Computed values

1. first transition state in the aqueous cleavage of the Si-H bond of Si(OH)2F-H by OH⁻, 3 further explicit waters, etchant at 1 mol/L, associative path; at this point: Si-O forms: B3LYP-D4/C-PCM length of the Si–H bond to the leaving group 1.465 Å, imag. freq. (abs. value) 84 cm^-1, Si···O distance for the bond being formed 2.817 Å, forming bond–leaving group bond angle 71 degrees
2. the second transition state in the aqueous cleavage of the Si-H bond of Si(SiH3)3-H (a cluster model of silicon) by water (helped by NH3), 3 further explicit waters, etchant at 1 mol/L, associative path; at this point: Si-H breaks and 2 H transfers: B3LYP-D4/C-PCM length of the Si–H bond to the leaving group 2.106 Å, imag. freq. (abs. value) 663 cm^-1
3. gas-phase ligand exchange MoH2Cp2 + SiH2Cl2 → MoHCp2Cl + SiH3Cl: ωB97X-D3(BJ) interatomic distance R(Si-H) of the newly created bond in the second product 1.48 Å, MBO of the newly formed Si–H bond in product 2 0.95, net charge on Si in the second product from Hirshfeld population analysis 0.34 e
4. gaseous SiH2(iBu), name: dihydrido(isobutyl)silicon: ωB97X-D3(BJ) centre-to-ligand Si–H distance 1.492 Å, centre-to-ligand Si–C distance 1.881 Å, θ(C–Si–H) 111 degrees, H–Si–H angle 109 degrees
5. the gas-phase oxidative addition RhCl(PF3) + SiH2Cl2 → RhH(SiHCl2)Cl(PF3): ωB97X-D3(BJ) Si···H separation in the product after cleavage of this bond 2.57 Å, Mayer bond order of the broken Si-H bond in the product 0.06, r(Rh–Si) for the bond formed in the product 2.24 Å, Mayer bond order of the product's new rhodium–silicon bond 1.07, r(Rh–H) for the bond formed in the product 1.51 Å, Mayer bond order of the product's new rhodium–hydrogen bond 0.91
6. gaseous SiH2(OH)⁺, singlet, cation of: dihydrido(hydroxo)silicon: ωB97X-D3(BJ) centre-to-ligand Si–H distance 1.462 Å, Si–O interatomic distance 1.568 Å, H–Si–H angle 125 degrees, minimum H-Si-O angle 114 degrees, largest H–Si–O bond angle 121 degrees
7. gaseous SiH2(OiPr)⁺, singlet, cation of: dihydrido(isopropoxo)silicon: ωB97X-D3(BJ) centre-to-ligand Si–H distance 1.470 Å, Si–O interatomic distance 1.552 Å, H–Si–H angle 122 degrees, minimum H-Si-O angle 115 degrees, largest H–Si–O bond angle 122 degrees
8. gaseous SiH2I⁻, singlet, anion of: iodosilyl radical: ωB97X-D3(BJ) centre-to-ligand Si–H distance 1.530 Å, Si–I interatomic distance 2.624 Å, H–Si–H angle 93 degrees, θ(H–Si–I) 93 degrees
9. the third transition state in the aqueous cleavage of the Si-H bond of Si(OSiH3)3-H (a cluster model of silicon's native oxide) by NH2O⁻, 3 further explicit waters, etchant at 1 mol/L, associative path; at this point: Si-H breaks and H transfer: B3LYP-D4/C-PCM length of the Si–H bond to the leaving group 1.839 Å, imag. freq. (abs. value) 965 cm^-1
10. the gas-phase ligand exchange SiH(CH3)3 + SiH2Cl2 → SiCl(CH3)3 + SiH3Cl: ωB97X-D3(BJ) r(Si–H) of the reacting bond in the first reactant 1.49 Å, Si–H Mayer bond order in the first reactant (reacting bond) 0.94, Hirshfeld partial charge on the Si atom of the first reactant 0.36 e, R_Si–Cl (reacting bond in reactant 2) 2.04 Å, BO_Mayer(Si–Cl) of the reacting bond in reactant 2 1.18, charge on the silicon centre in the second reactant by Hirshfeld partitioning 0.35 e
11. intermediate in the aqueous cleavage of the Si-H bond of Si(GeH3)3-H (a cluster model of SiGe) by water, 3 further explicit waters, in pure water, associative path; at this point: adduct: B3LYP-D4/C-PCM length of the Si–H bond to the leaving group 1.492 Å, new-bond length d(Si–O) 1.858 Å, entering group–reaction centre–leaving group bond angle 92 degrees
12. transition state for the gas-phase protolysis reaction SiHCl3 + (CH3)2NNH2 → SiCl3NHN(CH3)2 + H2, reaction path with 2S+1 = 1: ωB97X-D3(BJ) distance between the Si and H atoms of the bond being broken 1.74 Å, Mayer bond order of the breaking Si–H bond 0.53, distance between the H and N atoms of the bond being broken 1.28 Å, Mayer bond order of the breaking H–N bond 0.38, incipient Si–N bond distance 1.84 Å, Si–N Mayer bond order (forming bond) 0.87
13. ligand-exchange pathway from SiH2Cl2 + AlI3 to SiHCl2I + AlHI2 in the gas phase: ωB97X-D3(BJ) r(Si–H) of the reacting bond in the first reactant 1.47 Å, Si–H Mayer bond order in the first reactant (reacting bond) 0.94, Hirshfeld partial charge on the Si atom of the first reactant 0.35 e, R_Al–I (reacting bond in reactant 2) 2.43 Å, BO_Mayer(Al–I) of the reacting bond in reactant 2 1.29, charge on the aluminum centre in the second reactant by Hirshfeld partitioning 0.35 e
14. intermediate in the aqueous cleavage of the Si-H bond of SiH(SiH3)2-H (a cluster model of silicon) by HF2⁻, 1 further explicit water, etchant at 1 mol/L, associative path; at this point: adduct: B3LYP-D4/C-PCM length of the Si–H bond to the leaving group 1.490 Å, new-bond length d(Si–F) 2.003 Å, entering group–reaction centre–leaving group bond angle 84 degrees
15. the transition state of the gas-phase protolysis SiH(CH3)3 + HI → SiI(CH3)3 + H2, singlet path: ωB97X-D3(BJ) distance between the Si and H atoms of the bond being broken 1.81 Å, Mayer bond order of the breaking Si–H bond 0.30, distance between the H and I atoms of the bond being broken 2.22 Å, Mayer bond order of the breaking H–I bond 0.18, incipient Si–I bond distance 3.05 Å, Si–I Mayer bond order (forming bond) 0.45
16. gaseous SiHMe(OEt)2, name: diethoxy(methyl)silane (DEMS): ωB97X-D3(BJ) centre-to-ligand Si–H distance 1.485 Å, centre-to-ligand Si–C distance 1.856 Å, centre-to-ligand Si–O distance 1.646 Å, θ(C–Si–H) 113 degrees, minimum C-Si-O angle 106 degrees, largest C–Si–O bond angle 112 degrees
17. the intermediate in the aqueous cleavage of the Si-H bond of Si(OSiH3)2(SiH3)-H (a cluster model of silicon's native oxide) by OH⁻, 3 further explicit waters, etchant at 1 mol/L, associative path; at this point: adduct: B3LYP-D4/C-PCM length of the Si–H bond to the leaving group 1.500 Å
18. the transition state of the gas-phase oxidative addition Ru(CH2CHCHCH2)(CO)2 + SiH2Cl2 → RuH(CH2CHCHCH2)(SiHCl2)(CO)2, singlet path, step 2 of 2: ωB97X-D3(BJ) interatomic distance R(Si-H) for the bond cleaved during the reaction 2.02 Å, Si–H Mayer BO (bond cleaved in the reaction) 0.18, Ru–Si distance (bond formed in the reaction) 2.36 Å, bond order (Mayer) of the Ru–Si bond formed on going from reactants to products 0.83, Ru–H distance (bond formed in the reaction) 1.60 Å, bond order (Mayer) of the Ru–H bond formed on going from reactants to products 0.64
19. SiH2F-H(aq), reactant, before attack at the bond written as a dash: B3LYP-D4/C-PCM length of the Si–H bond to the leaving group 1.477 Å
20. second transition state in the aqueous oxidation of the Si-H bond of Si(SiH3)2F-H (a cluster model of silicon) by peracetic acid, 3 further explicit waters, etchant at 1 mol/L, multistep oxidation; at this point: H-O forms, Si-H breaks, O-O breaks and H transfer: B3LYP-D4/C-PCM length of the Si–H bond to the leaving group 1.591 Å, imag. freq. (abs. value) 563 cm^-1
21. third transition state in the aqueous cleavage of the Si-H bond of SiH(SiH3)2-H (a cluster model of silicon) by OH⁻, 3 further explicit waters, etchant at 1 mol/L, associative path; at this point: H transfer: B3LYP-D4/C-PCM length of the Si–H bond to the leaving group 3.367 Å, imag. freq. (abs. value) 663 cm^-1
22. second intermediate in the aqueous oxidation of the Si-H bond of Si(OH)F2-H by peracetic acid, 3 further explicit waters, etchant at 1 mol/L, multistep oxidation; at this point: adduct: B3LYP-D4/C-PCM length of the Si–H bond to the leaving group 1.471 Å
23. the gas-phase oxidative addition Ru(PhEt) + SiH4 → RuH(PhEt)(SiH3), PhEt: ethylbenzene: ωB97X-D3(BJ) Si···H separation in the product after cleavage of this bond 2.27 Å, Mayer bond order of the broken Si-H bond in the product 0.14, r(Ru–Si) for the bond formed in the product 2.34 Å, Mayer bond order of the product's new ruthenium–silicon bond 0.94, r(Ru–H) for the bond formed in the product 1.61 Å, Mayer bond order of the product's new ruthenium–hydrogen bond 0.80
24. transition state in the aqueous cleavage of the Si-H bond of SiH2(GeH3)-H (a cluster model of SiGe) by water, 3 further explicit waters, in pure water, direct path with no adduct; at this point: Si-O forms, Si-H breaks and 4 H transfers: B3LYP-D4/C-PCM length of the Si–H bond to the leaving group 1.656 Å, imag. freq. (abs. value) 402 cm^-1, Si···O distance for the bond being formed 1.816 Å, forming bond–leaving group bond angle 173 degrees